Calculated properties

| crystal | method | shortest bond from adsorbate P to surface Ru [Å] | shortest bond from adsorbate P to surface Al [Å] | F-P bond length within the adsorbate [Å] |
|---|---|---|---|---|
| Al/Ru-terminated RuAl(110) with adsorbed PF | rev-vdW-DF2 | 2.22 | 2.74 | 1.64 |